Calculated properties

Nb3MoCo8 (P3m1)
functional: LDA
density of states within about 0.4 eV of the Fermi level: 1.657 states/eV per atom
spin polarisation near the Fermi level: -5.22 %
largest spin moment on one atom: 0.612 μB